r2SCAN predicts that Hf3Ti2Ga3 [P63/mcm] has a density of states within about 0.4 eV of the Fermi energy of 0.631 states/eV per atom, a spin polarization near EF of -8.65 % and a largest local spin magnetic moment μ_spin of 0.556 μB. r2SCAN predicts that HfCoPt6 [P4/mmm] has a density of states within about 0.4 eV of the Fermi energy of 0.638 states/eV per atom and a largest local spin magnetic moment μ_spin of 2.380 μB. PBEsol+U predicts that the neutral Ca vacancy in CaCuO2 [P4/mmm] (32-atom cell) has a density of states within about 0.4 eV of the Fermi energy of 0.291 states/eV per atom. r2SCAN gives YBaCuFeO5 [P4mm] (remark: doubtful) a density of states within about 0.4 eV of the Fermi energy of 0.138 states/eV per atom and a spin polarization near EF of 9.51 %. LDA predicts that Ta2B [I4/mcm] has a density of states within about 0.4 eV of the Fermi energy of 0.457 states/eV per atom. rSCAN predicts that the neutral La vacancy in LaAuAl3 [I4mm] (25-atom cell) has a density of states within about 0.4 eV of the Fermi energy of 0.364 states/eV per atom. PBEsol predicts that BaPd2SbBi [Pmm2] has a density of states within about 0.4 eV of the Fermi energy of 0.529 states/eV per atom. rev-vdW-DF2 gives substitutional Ge in rhombohedral Sb [R-3m] (1 in 32) a density of states within about 0.4 eV of the Fermi energy of 0.202 states/eV per atom.